DFT results

HfSTe [P3m1, trigonal], freestanding sheet, 3 layers by vdW-DF-C09 -> DOS near E$_F$ (about ±0.2 eV) 0.215 states/eV per atom
awaruite (Ni$_3$Fe) by DFT (r2SCAN) -> DOS near E$_F$ (about ±0.2 eV) 0.571 states/eV per atom, average electron speed at the Fermi level 3.981 10⁵ m/s, spin polarization near the Fermi level -55.56 %, highest spin moment of any atom 3.160 μB [lab value: ordered moment 3 μB (for Fe, ordered alloy, approximate value, neutron scattering)]